Computed values

Q: What does DFT (PBEsol) give for Pt4Cu5 [I4/mmm]?
A: The single-crystal elastic constant C33 is 285.5 GPa, the single-crystal elastic constant C44 is 109.7 GPa, the Hill-averaged Poisson ratio is 0.357, the longitudinal acoustic velocity (polycrystalline average) is 4.495 km s⁻¹, the v$_t$ (polycrystal) is 2.119 km s⁻¹ and the Debye temperature from elastic constants is 301.6 K.

Q: What does r²SCAN+rVV10 give for RuAsSe [P2$_1$] (remark: doubtful)?
A: The m$_e$* is 0.75 m0.

Task: estimate the optB88-vdW result for Mg$_2$ZrIr$_3$ [Cmmm].
Answer: calculated bandgap energy 0.0 eV

Q: What does MACE-MPA-0 (machine-learned potential) give for ordered Ta$_{0.5}$Nb$_{0.5}$Co$_2$Al [P4/mmm]?
A: The energy relative to the composition-weighted average of NbCo$_2$Al and TaCo$_2$Al in their Fm$\bar{3}$m forms is -1.596 meV atom⁻¹.

Task: estimate the r²SCAN+D3(BJ) result for a two-dimensional structure of ordered PtS$_{0.5}$Se$_{0.75}$Te$_{0.75}$.
Answer: calculated maximum gap around the Fermi energy 0.244 eV and calculated HOMO-LUMO gap 0.244 eV

Q: What does HSE06 hybrid DFT give for neutral Ir$_\text{i}$ in Sr$_2$ScIr$_4$Ge$_3$ [P$\bar{4}$m2] (30 atoms/cell)?
A: The average DOS within approximately ±0.4 eV of the Fermi level is 0.316 states/eV per atom.

Task: estimate the DFT-LDA result for In substituting for Ga in Ca3GaO [Pm-3m] (1 in 8) (remark: doubtful: it includes the strain energy of another functional's geometry).
Answer: ΔE$_{sub}$ -0.2 eV

Q: What does HSE06 hybrid DFT give for TaW$_4$N$_5$ [Cm]?
A: The average DOS within approximately ±0.4 eV of the Fermi level is 0.371 states/eV per atom.

Task: estimate the r2SCAN meta-GGA result for KLi$_6$TaO$_6$ [R$\bar{3}$m].
Answer: calculated maximum gap around the Fermi energy 5.033 eV and calculated HOMO-LUMO gap 5.033 eV

Q: What does r²SCAN+D3(BJ) give for CaHfBr$_6$ [Pmma] (remark: doubtful)?
A: The reciprocal of the direction-averaged inverse hole effective mass is 1.207 m0.

Q: What does HSEsol give for Si$_3$C$_4$ [Imm2]?
A: The average DOS within approximately ±0.4 eV of the Fermi level is 0.092 states/eV per atom.

Q: What does r2SCAN meta-GGA give for the (110) surface of YRhPdZn [F-43m] (9.1 Å film)?
A: The workfunction is 3.5 eV.

Task: estimate the PBEsol+DMFT result for the (001) CoNi surface [Pnma] (film thickness 9.9 Å).
Answer: largest long-lived d-shell local moment in the paramagnetic state 1.754 μ_B and maximum instantaneous local moment of a d shell 1.926 μ_B

Q: What does DFT-LDA give for the (100) MgZn$_2$S$_2$Te surface [Imm2] (film thickness 4.0 Å)?
A: The VBM depth below vacuum is 5.6 eV.

Task: estimate the HSE06 hybrid DFT result for the (10$\bar{1}$0) La$_3$CrAl$_3$Ge$_2$ surface [P$\bar{6}$2m] (film thickness 6.2 Å).
Answer: calculated bandgap energy 0.0 eV

Q: What does r2SCAN meta-GGA give for the (11-20) surface of ZnSn2Bi [R3m] (8.7 Å film)?
A: The workfunction is 4.1 eV.

Task: estimate the HSE06 hybrid DFT result for a slab model of the (001) surface of ordered Sc$_{0.6}$Ga$_{0.4}$N (thickness ≈ 8 Å, indexed as {110} in the underlying cubic cell).
Answer: calculated bandgap energy 0.9 eV

Q: What does PBEsol+DMFT give for Hf$_\text{Mo}$ in vanadyl molybdate (VMoO$_5$) [P4/n] (substitution level 1/4)?
A: The largest long-lived d-shell local moment in the paramagnetic state is 0.252 μ_B and the maximum instantaneous local moment of a d shell is 1.512 μ_B.

Task: estimate the OFR2 result for Ag$_\text{Ti}$ in ordered Hf$_{0.6}$Ti$_{0.4}$C [C2/m] (substitution level 1/6).
Answer: average DOS within approximately ±0.4 eV of the Fermi level 0.247 states/eV per atom

Task: estimate the r2SCAN meta-GGA result for neutral Au$_\text{Ag}$ in Au$_3$Ag$_3$Al$_2$ [P$\bar{6}$2m] (vs. pure elements, 24 atoms/cell).
Answer: formation energy 0.0 eV

Q: What does PET-MAD-S 1.6 (machine-learned potential) give for Si6Ge5C [P31m]?
A: The Voigt–Reuss–Hill shear modulus is 62.29 GPa, the Young's modulus (Voigt–Reuss–Hill average) is 152.9 GPa, the energy relative to the composition-weighted average of SiC and SiGe in their P63mc forms is 126.8 meV atom⁻¹, the Hill-averaged Poisson ratio is 0.227, the Vickers hardness H$_V$ from an empirical formula is 9.406 GPa and the longitudinal acoustic velocity (polycrystalline average) is 6.673 km s⁻¹.

Q: What does HISS give for BaFe2H6 [P6/mmm]?
A: The calculated bandgap energy is 0.0 eV.

Q: What does HSE06 hybrid DFT give for Ga$_\text{Zn}$ in RbZnInAs$_2$ [C2/m] (substitution level 1/6) (remark: doubtful)?
A: The ΔE$_{sub}$ is 0.6 eV.

Q: What does DFT-LDA give for the (010) Zr$_6$C$_5$O surface [C2/m] (film thickness 9.9 Å)?
A: The average DOS within approximately ±0.2 eV of the Fermi level is 0.444 states/eV per atom.

Q: What does r2SCAN meta-GGA give for Rh$_\text{Mo}$ (site 1 of 2) in molybdenum mononitride (MoN) [P6$_3$/mmc] (substitution level 1/16)?
A: The ΔE$_{sub}$ is 2.1 eV.

Task: estimate the r²SCAN+D3(BJ) result for neutral Zr$_\text{Hf}$ (site 2 of 4) in ordered Hf$_{0.8}$Zr$_{0.2}$S$_{0.2}$Se$_{1.8}$ [P3m1] (45 atoms/cell).
Answer: mean radial shift ⟨Δr⟩ of the defect's first neighbours (negative if inward) 0.019 Å and maximum host-atom displacement Δr$_{max}$ 0.019 Å

Q: What does r²SCAN+SOC give for the (001) Li$_2$AuSn$_2$ surface [I4$_1$/amd] (film thickness 9.8 Å)?
A: The workfunction is 4.0 eV.

Task: estimate the DFT (PBEsol) result for the (100) surface of MgGaAs [C2] (7.4 Å film) (remark: doubtful: the gap is so narrow that the bands may be crossed or inverted).
Answer: calculated bandgap energy 0.1 eV

Task: estimate the r²SCAN-L result for Ni$_\text{Pd}$ (site 2 of 2) in YPd$_4$P$_2$ [C2/m] (substitution level 1/16).
Answer: average DOS within approximately ±0.4 eV of the Fermi level 0.405 states/eV per atom

Task: estimate the DFT (PBEsol) result for zirconium diselenide (ZrSe$_2$) [Pca2$_1$].
Answer: atomic volume 22 Å^3/atom

Task: estimate the r²SCAN+SOC result for Cl substituting for Se (8-fold site) in Pd3Se2 [Cmcm] (1 in 12).
Answer: average DOS within approximately ±0.4 eV of the Fermi level 0.569 states/eV per atom

Q: What does PET-OMat-S (machine-learned potential) give for neutral V$_\text{Pd}$ (next to 4 Ni and 8 Pd) in Pd$_6$NiAg [P4/mmm] (vs. pure elements, 32 atoms/cell)?
A: The formation energy is 1.1 eV.